Calculated properties

SrMg2Te3 (space group Pnma) was studied in r2SCAN+rVV10, where its mass density equals 4.73 g/cm3, its decomposition energy ΔE$_{d}$ (compound minus competing phases) equals 81 meV/atom and its cohesion energy equals 3.47 eV atom⁻¹.

Within r2SCAN meta-GGA, W$_{5}$Si$_{6}$ (space group I4/mmm, no. 139) is found to have a ΔE$_{f}$ of -0.25 eV atom⁻¹.

Within r2SCAN meta-GGA, Al$_{4}$Ni$_{3}$CoMn$_{8}$ (space group P$\bar{4}$3m, no. 215) is found to have a bulk modulus B of 107 GPa.

Within HSE06 hybrid DFT, MnCoY$_{2}$O$_{6}$ (space group Cm, no. 8) is found to have a calculated direct band gap of 2.57 eV, a mass density of 5.15 g/cm3 and a decomposition energy ΔE$_{d}$ (compound minus competing phases) of 53 meV/atom.

Within r2SCAN+rVV10, a (010)-oriented surface of Ga$_{2}$CdSiP$_{4}$ (space group Pmn2$_{1}$, no. 31) is found to have a specific surface energy of 0.87 J/m².

Within r2SCAN meta-GGA, PdCu3 (space group P4/nmm) is found to have a mass density of 9.98 g/cm3, a decomposition energy ΔE$_{d}$ (compound minus competing phases) of 70 meV/atom, a cohesion energy of 3.98 eV atom⁻¹ and a density of states at the Fermi energy of 0.34 per eV per atom.

Pt$_{3}$NiSi$_{4}$ (space group P2$_{1}$/m, no. 11) was studied in DFT (PBEsol), where its net magnetization equals 0.00 μB per atom.

RbGaSe3 (space group Cc) was studied in r2SCAN+rVV10, where its mass density equals 4.31 g/cm3, its decomposition energy ΔE$_{d}$ (compound minus competing phases) equals 28 meV/atom and its cohesion energy equals 3.28 eV atom⁻¹.

Within r2SCAN meta-GGA, Nb$_{3}$TiO$_{4}$ (space group P$\bar{3}$m1, no. 164) is found to have a largest local moment of 0.85 μ_B, a J$_{s}$ of 0.00 T, an abs((N_↑ − N_↓)/(N_↑ + N_↓)) at E$_{F}$ of 0.00 % and a ferromagnetic stabilization energy relative to the lowest competing magnetic order of -29 meV per magnetic atom.

ordered Sn$_{0.5}$Ge$_{0.5}$O$_{2}$ (space group I4$_{1}$md, no. 109) was studied in r2SCAN meta-GGA, where its rigidity modulus equals 107 GPa and its Young's modulus equals 277 GPa.

Within HSE06 hybrid DFT, Cr$_{2}$Rb$_{2}$O$_{7}$ (space group C2/c, no. 15) is found to have a calculated direct band gap of 4.32 eV.

Within r2SCAN meta-GGA, a (20$\bar{1}$)-oriented surface of Lu$_{2}$Ge$_{2}$O$_{7}$ (space group C2/m, no. 12) is found to have a specific surface energy of 1.14 J/m².

Within r2SCAN meta-GGA, InHfRh$_{2}$ (space group I4/mmm, no. 139) is found to have a mass density of 12.49 g/cm3, a decomposition energy ΔE$_{d}$ (compound minus competing phases) of -62 meV/atom, a cohesion energy of 5.80 eV atom⁻¹ and a density of states at the Fermi energy of 0.28 per eV per atom.

SnAu$_{2}$SrSe$_{4}$ (space group I222, no. 23) was studied in r2SCAN meta-GGA, where its energy separation to the next conduction band at the CBM equals 1.39 eV, its minimum energy spacing between the highest and second-highest valence bands near the band edge equals 0.92 eV, its effective hole mass m$_{h}$* along the direction of smallest mass equals 0.36 m₀, its maximum eigenvalue of the hole effective-mass tensor equals 2.21 m₀, its depth of the highest opposite-spin valence state below the valence band maximum equals 0.00 eV and its splitting between the top two valence bands at the VBM equals 1.02 eV.

Mo$_{6}$MgCaS$_{8}$ (space group P1, no. 1) was studied in r2SCAN+rVV10, where its bulk modulus B equals 78 GPa.

NbTlO$_{3}$ (space group Fd$\bar{3}$m, no. 227) was studied in DFT (PBEsol), where its bulk modulus B equals 134 GPa.

Within r2SCAN meta-GGA, Zr$_{10}$Hf$_{2}$YC$_{8}$O$_{8}$ (space group C2/m, no. 12) is found to have a ΔE$_{f}$ of -2.10 eV atom⁻¹.

Within DFT (PBEsol), a (100)-oriented surface of AlLa$_{3}$ (space group I4/mmm, no. 139) is found to have a specific surface energy of 0.92 J/m².

Within r2SCAN meta-GGA, GaZnNi$_{2}$Ge$_{2}$ (space group R3m, no. 160) is found to have an atomic volume of 14.8 Å3/atom.

tetragonal PbTiO3 (space group P4mm) was studied in the study of doping limits (r2SCAN, against HSE06's band edges), where its VBM-referenced Fermi energy at the hole-doping limit equals 0.27 eV and its E$_{C}$ − E$_{F}$ at the n-type doping limit equals 0.56 eV.

Within r2SCAN meta-GGA, a (103)-oriented surface of AlRe$_{2}$ (space group I4/mmm, no. 139) is found to have a specific surface energy of 2.93 J/m².

Within r2SCAN meta-GGA, AcCa$_{2}$PI$_{4}$ (space group P2$_{1}$/m, no. 11) is found to have a ΔE$_{f}$ of -1.80 eV atom⁻¹.

Within r2SCAN meta-GGA, a (001)-oriented surface of ThCr2Si2-type Co$_{2}$SrSi$_{2}$ (space group I4/mmm, no. 139) (NM calculation) is found to have an E$_{vac}$ − E$_{F}$ of 1.72 eV.

Within r2SCAN+rVV10, Bi$_{3}$SbS$_{6}$ (space group Pc, no. 7) is found to have a hydrogenic donor binding energy of 1.1 meV, an effective Bohr radius of a hydrogenic donor of 82.7 Å and a static permittivity ε$_{s}$ in the screened Coulomb potential of a point charge of 79.4.

Within r2SCAN meta-GGA, a (100)-oriented surface of NbTaZnO$_{6}$ (space group C2/m, no. 12) is found to have a r2SCAN molecular adsorption energy of H$_{2}$ of -0.17 eV.

Within r2SCAN+rVV10, SnSr$_{3}$F$_{2}$ (space group Cmcm, no. 63) is found to have a bulk modulus B of 37 GPa.

The (100) surface of rock-salt LaTe (space group Fm-3m) was studied in r2SCAN meta-GGA, where its specific surface energy equals 0.42 J/m².

Within r2SCAN meta-GGA, the (111) surface of Yb2Pa2O7 (space group Fd-3m) is found to have a specific surface energy of 0.97 J/m².

Within r2SCAN+rVV10, MgCaSbCl (space group R$\bar{3}$m, no. 166) is found to have a bulk modulus B of 45 GPa.

The (131) surface of Sc2Ir3Ga (space group Cmmm) was studied in r2SCAN meta-GGA, where its specific surface energy equals 1.82 J/m².

Within r2SCAN meta-GGA, Ni$_{2}$Li$_{2}$B (space group Immm, no. 71) is found to have an atomic volume of 11.3 Å3/atom.

GaAgGe$_{2}$O$_{6}$ (space group C2/c, no. 15) was studied in HSE06 hybrid DFT, where its calculated direct band gap equals 3.27 eV and its calculated band gap in the presence of spin-orbit coupling equals 3.10 eV.